Calculated properties

Compound & System & Method & Remark & Effective coordination number of Lu & Maximum deviation of lutetium from its ideal crystallographic position [Å] & Maximum deviation of oxygen from its ideal crystallographic position [Å] & Maximum deviation of fluorine from its ideal crystallographic position [Å] \\
\hline
anatase TiO2 supercell of 16 formula units with 1 Lu substituting for Ti and 1 F for O & lowest-energy configuration found, zero stress, space group Pm & r2SCAN+rVV10 & not checked against measurements & 5.9 & 0.00 & 0.30 & 0.46 \\